Calculated properties

At the DFT (PBEsol) level, Ni3 Pt1 Sb4 Ti3 (No. 8) shows a reciprocal of the direction-averaged inverse hole effective mass of 0.749 m0.
At the DFT (r2SCAN) level, parawollastonite-type cadmium metasilicate (-2% uniaxial strain along [010]) (remark: doubtful) shows a reciprocal of the direction-averaged inverse hole effective mass of 5.510 m0.
According to r2SCAN+D3(BJ), Ga3 In1 S4 (No. 160) (at 4 GPa) has a cell volume per atom of 20.8 A^3/atom.
According to PBEsol+DMFT, Fe3 Ga1 Pt4 (No. 47) has a largest lasting magnetic moment of any d shell in the paramagnetic regime of 2.601 Bohr magnetons and a maximum equal-time d-shell moment of 2.810 Bohr magnetons.
According to evGW0@r2SCAN, Cs2Hg2Br2I3Cl (Pm) (-1.6% uniaxial strain along [001]) has a theoretical minimum direct band gap of 4.247 eV.
At the r2SCAN+D3(BJ) level, 1T-ZrTe2 (P-3m1) (+1.2% shear strain between [11-20] and [1-100]) shows a DOS within ~0.2 eV of EF of 0.227 states/eV per atom, a ⟨vF⟩ of 3.934 10⁵ m/s, a strain energy per atom of 0.437 meV/atom and a tangential stress of 0.380 GPa.
According to DFT (r2SCAN), chalcopyrite zinc germanium diarsenide (+2% biaxial strain in the (100) plane) has a strain energy per atom of 6.279 meV/atom and an average in-plane stress (σxx + σyy)/2 (tensile > 0) of 2.175 GPa.
At the hybrid DFT (HSE06) level, Cd1 Pb1 Rb2 (No. 63) (on the lattice of Cs2CdPb) shows a theoretical band-gap energy of 0.29 eV.
According to DFT (r2SCAN), Mg2 Mo4 Ni1 Rh5 (No. 139) (+2% biaxial strain in the (001) plane) has a lattice strain Δd/d0 of the (001) planes of -2.199 %.
At the DFT (r2SCAN) level, germanium(IV) selenide (No. 122) (at 8 GPa) shows a theoretical band-gap energy of 0.97 eV. In experiments on GeSe2 (amorphous) at ambient pressure, the optical gap is 2.25 eV.
According to DFT (PBEsol), Co1 Fe1 Ga2 Mn2 Mo2 (No. 115) has a lattice parameter a of 4.092 Å, a length of lattice vector c of 5.824 Å, a ρ of 9.469 g/cm^3 and an average nearest-neighbor distance of 2.497 Å.
At the BEEF-vdW level, α-oxygen (O) (+2% uniaxial strain along [010], other dimensions held) shows a maximum site-projected spin moment of 0.821 Bohr magnetons.